{"compound": "TiPtGe", "space_group": "P-43m", "method": "PET-OMat-S (machine-learned potential)", "formation energy per atom [eV atom⁻¹]": -0.63}
{"compound": "MoPdTe4", "space_group": "P2_1/c", "method": "LAK", "remark": "doubtful: it includes the strain energy of another functional's geometry", "formation energy per atom [eV atom⁻¹]": -0.07}
{"compound": "BaSrSe2O8", "space_group": "P-3m1", "method": "r²SCAN", "formation energy per atom [eV atom⁻¹]": -1.83}
{"compound": "MoWIr4Ga2", "space_group": "P4/mmm", "method": "LAK", "remark": "doubtful: it includes the strain energy of another functional's geometry", "formation energy per atom [eV atom⁻¹]": -0.42}
{"compound": "FeGeAl", "space_group": "I4mm", "method": "HSE", "remark": "doubtful: it includes the strain energy of another functional's geometry", "formation energy per atom [eV atom⁻¹]": 0.09}
{"compound": "USi2", "space_group": "P6/mmm", "method": "r²SCAN", "remark": "doubtful: a missing or small moment may come from starting with too little spin, or none", "formation energy per atom [eV atom⁻¹]": -0.14, "expt.": "USi2 (phase not stated): formation enthalpy = -31 kcal/mol (298 K)"}
{"compound": "Mg2CdZnS4", "space_group": "P1", "method": "r²SCAN", "formation energy per atom [eV atom⁻¹]": -1.26}
{"compound": "Zr6SiSb2", "space_group": "P-62m", "method": "LDA", "remark": "doubtful: it includes the strain energy of another functional's geometry", "formation energy per atom [eV atom⁻¹]": -0.77}
{"compound": "PbSi7C3Ge5", "space_group": "R3m", "method": "r²SCAN", "formation energy per atom [eV atom⁻¹]": 0.38}
{"compound": "Ti6IrPd", "space_group": "Pm-3", "method": "RPA@r2SCAN", "formation energy per atom [eV atom⁻¹]": -0.42}
{"compound": "Cu4Pb2SeSTe4", "space_group": "Cm", "method": "r²SCAN", "formation energy per atom [eV atom⁻¹]": -0.20}
{"compound": "Rb2ZrClBr5", "space_group": "I4mm", "method": "HSE", "formation energy per atom [eV atom⁻¹]": -1.89}
{"compound": "W2IrCo2Si4", "space_group": "P3m1", "method": "HSE", "formation energy per atom [eV atom⁻¹]": -0.11}
{"compound": "Zr2PdMn3Al2", "space_group": "P3m1", "method": "r2SCAN+rVV10", "formation energy per atom [eV atom⁻¹]": -0.33}
{"compound": "MnRh", "space_group": "Pm-3m", "method": "HSE", "remark": "doubtful: it includes the strain energy of another functional's geometry", "formation energy per atom [eV atom⁻¹]": -0.50}
{"compound": "Nb4W2Si3Ge", "space_group": "Cm", "method": "r²SCAN", "formation energy per atom [eV atom⁻¹]": -0.46}